First-principles data

Calculations on TaW₆ in R3̄ with PET-MAD-S 1.6 (machine-learned potential) yield an elastic modulus C44 of 115.9 GPa, a Poisson's ratio (Hill) of 0.277, a polycrystalline P-wave velocity of 4.461 km s⁻¹, an aggregate shear-wave velocity VS of 2.476 km s⁻¹ and a Debye temperature from elastic wave velocities of 324.6 K.
With PET-MAD-S 1.6 (machine-learned potential), we obtain for Sc₃PdGa₅ in P6̄2m an elastic modulus C44 of 72.24 GPa and a Poisson's ratio (Hill) of 0.238.
Calculations on NbVInC in P3̄m1 with PET-OMAD-S (machine-learned potential) yield an elastic modulus C44 of 95.42 GPa and a Poisson's ratio (Hill) of 0.249.
With DFT-HSE06, we obtain for BaNiO₂ in P3₁21 an elastic modulus C44 of 41.72 GPa, a largest atomic spin magnetic moment of 1.660 Bohr magnetons, a Poisson's ratio (Hill) of 0.330, a polycrystalline P-wave velocity of 4.917 km s⁻¹, an aggregate shear-wave velocity VS of 2.477 km s⁻¹ and a Debye temperature from elastic wave velocities of 324.3 K.
With GFN1-xTB (tight binding), we obtain for Si₃Ge₂Sn in I4̄m2 an elastic modulus C44 of 37.52 GPa, a Poisson's ratio (Hill) of 0.311 and an empirical Vickers hardness estimate of 5.061 GPa.
Calculations on Fr₂Se in Fm3̄m with GAM yield an elastic modulus C44 of 2.02 GPa, a Poisson's ratio (Hill) of 0.365, a polycrystalline P-wave velocity of 1.740 km s⁻¹, an aggregate shear-wave velocity VS of 0.802 km s⁻¹ and a Debye temperature from elastic wave velocities of 69.62 K.
Calculations on Ga₂Al₂N₃P in R3m with PET-OMat-S (machine-learned potential) yield an elastic modulus C44 of 65.65 GPa, a Poisson's ratio (Hill) of 0.266, an empirical Vickers hardness estimate of 11.39 GPa, a polycrystalline P-wave velocity of 7.481 km s⁻¹, an aggregate shear-wave velocity VS of 4.225 km s⁻¹ and a Debye temperature from elastic wave velocities of 593.6 K.
With MACE-MPA-0 (machine-learned potential), we obtain for ZnBi₂O₆ in P3̄1m an elastic modulus C44 of 30.64 GPa, a Poisson's ratio (Hill) of 0.370, a polycrystalline P-wave velocity of 4.319 km s⁻¹, an aggregate shear-wave velocity VS of 1.961 km s⁻¹ and a Debye temperature from elastic wave velocities of 276.3 K.
Calculations on Ca₃Mg₃In₂ in P6̄2m with PET-OMat-S (machine-learned potential) yield an elastic modulus C44 of 23.43 GPa, a Poisson's ratio (Hill) of 0.252, a polycrystalline P-wave velocity of 4.331 km s⁻¹, an aggregate shear-wave velocity VS of 2.494 km s⁻¹ and a Debye temperature from elastic wave velocities of 265.4 K.
Calculations on Ti6BP2 in P-62m with PET-OMat-S (machine-learned potential) yield an elastic modulus C44 of 115.1 GPa, a Poisson's ratio (Hill) of 0.228, a polycrystalline P-wave velocity of 7.806 km s⁻¹, an aggregate shear-wave velocity VS of 4.635 km s⁻¹ and a Debye temperature from elastic wave velocities of 633.0 K.
Calculations on In₂BP₃ in I4̄m2 with MACE-MPA-0 (machine-learned potential) yield an elastic modulus C44 of 30.84 GPa, a Poisson's ratio (Hill) of 0.344, an empirical Vickers hardness estimate of 3.837 GPa, a polycrystalline P-wave velocity of 4.923 km s⁻¹, an aggregate shear-wave velocity VS of 2.401 km s⁻¹ and a Debye temperature from elastic wave velocities of 291.4 K.
With PET-MAD-S 1.6 (machine-learned potential), we obtain for MgLaY in I4mm an elastic modulus C44 of 32.71 GPa, a Poisson's ratio (Hill) of 0.278, a polycrystalline P-wave velocity of 3.606 km s⁻¹, an aggregate shear-wave velocity VS of 2.000 km s⁻¹ and a Debye temperature from elastic wave velocities of 209.5 K.
With PET-OMAD-S+D3(BJ) (machine-learned potential), we obtain for BaGaAlSe4 in P4/nbm an elastic modulus C44 of 16.33 GPa, a maximum phonon frequency at Γ (simulation cell) of 386.2 cm-1, a Poisson's ratio (Hill) of 0.275, a polycrystalline P-wave velocity of 3.371 km s⁻¹, an aggregate shear-wave velocity VS of 1.877 km s⁻¹ and a Debye temperature from elastic wave velocities of 208.6 K.
With DFT-PBEsol, we obtain for CsCd₂BO₃Cl₂ in R32 an elastic modulus C44 of 4.28 GPa, a maximum phonon frequency at Γ (simulation cell) of 1224 cm-1, a Poisson's ratio (Hill) of 0.349, a polycrystalline P-wave velocity of 3.209 km s⁻¹, an aggregate shear-wave velocity VS of 1.546 km s⁻¹ and a Debye temperature from elastic wave velocities of 173.9 K.
Calculations on AgBiSb₂Te₄ in I4/mmm with MACE-MPA-0 (machine-learned potential) yield an elastic modulus C44 of 9.09 GPa, a maximum phonon frequency at Γ (simulation cell) of 100.8 cm-1, a Poisson's ratio (Hill) of 0.323, a polycrystalline P-wave velocity of 3.011 km s⁻¹, an aggregate shear-wave velocity VS of 1.540 km s⁻¹ and a Debye temperature from elastic wave velocities of 163.1 K.
With MACE-MPA-0 (machine-learned potential), we obtain for ScTiCu₄Al₂ in I4₁/amd an elastic modulus C44 of 91.58 GPa, a Poisson's ratio (Hill) of 0.284, a polycrystalline P-wave velocity of 5.909 km s⁻¹, an aggregate shear-wave velocity VS of 3.247 km s⁻¹ and a Debye temperature from elastic wave velocities of 443.8 K.